| Compound | Symmetry | System | Functional | Remark | Substitution energy [eV] |
|---|---|---|---|---|---|
| rock-salt aluminum arsenide | Fm-3m, no. 225 | substitutional Si on the As site (SiAs), 1 in 27 | LAK | doubtful: it includes the strain energy of another functional's geometry | 1.36 |
| titanium dioxide | P6_222, no. 180 | substitutional Al on the Ti site (AlTi), 1 in 9 | r2SCAN | doubtful: it includes the strain energy of another functional's geometry | 3.42 |
| In3GaO6 | R3 | Zn substituting for Ga, 1 in 4 | LDA | doubtful: it includes the strain energy of another functional's geometry | 3.07 |
| ordered Ta0.5Nb0.5Al3 | C2/m, no. 12 | substitutional Zn on the Al site (ZnAl) (next to 8 Al, 2 Nb and 2 Ta), 1 in 18 | SevenNet-l3i5 (machine-learned potential) | - | 0.47 |
| B20 cobalt monogermanide | - | substitutional Si on the Ge site (SiGe), 1 in 16 | PET-MAD-S 1.6 (machine-learned potential) | - | -0.80 |
| L12 PtCu3 | - | substitutional Ag on the Cu site (AgCu), 1 in 24 | MACE-MPA-0 (machine-learned potential) | - | 0.53 |
| TiNiSi2 | Pmmm | V substituting for Ti, 1 in 8 | r2SCAN | doubtful: it includes the strain energy of another functional's geometry | 0.65 |
| Ga3InSe3S | P3m1, no. 156 | substitutional Cd on the In site (CdIn), under +2% of biaxial strain in the (0001) plane (on the ordered crystal's own axes), 1 in 4 | PBE+D3 | doubtful: it includes the strain energy of another functional's geometry | 0.82 |
| Ge4Si | C2/m | Bi substituting for Ge (site 2 of 4), 1 in 24 | rev-vdW-DF2 | doubtful | 1.22 |
| Al5BN6 | R3, no. 146 | substitutional Ge on the B site (GeB), 1 in 4 | PBEsol | - | 3.15 |
| GaInPAs | P3m1, no. 156 | substitutional Zn on the In site (ZnIn) (next to 3 As and 1 P), 1 in 8 | PBE | doubtful: it includes the strain energy of another functional's geometry | 0.02 |
| ordered Mg0.4Zn0.6Te | R3m, no. 160 | substitutional As on the Te site (AsTe) (site 4 of 5), 1 in 20 | PBEsol | - | 1.71 |